First-principles data

crystal	system	theory	remark	result
unpassivated silicon (100) in the p(2×2) tilted-dimer structure	surface Si atom (bonded to 3 Si, and to Cl of the adsorbate; 0.3 Å below the adsorbate-free surface's top heavy atom; one of 2 alike) beside reacted PCl3 (split into P (on Si) and 3 × Cl (on Si)), adsorption density 0.85 nm⁻²	r2SCAN+rVV10	other products may be lower	shortest bond length Si-Si 2.36 Å; longest bond length Si-Si 2.42 Å; bond length Si-Cl (to the adsorbate) 2.07 Å
pristine (001) facet of C54-type TiSi2	surface Si atom (bonded to 2 Si and 4 Ti, and to Mo of the adsorbate; 0.1 Å below the adsorbate-free surface's top heavy atom; one of 2 alike) beside reacted MoF6 (split into F4Mo (on Si and Ti) and 2 × F (on Ti)), adsorption density 0.64 nm⁻²	r2SCAN+rVV10	the thin slab distorts; the surface is metastable, as it has a lower form; other products may be lower	shortest bond length Si-Si 2.43 Å; longest bond length Si-Si 2.56 Å; shortest bond length Si-Ti 2.51 Å; longest bond length Si-Ti 2.81 Å; bond length Si-Mo (to the adsorbate) 2.50 Å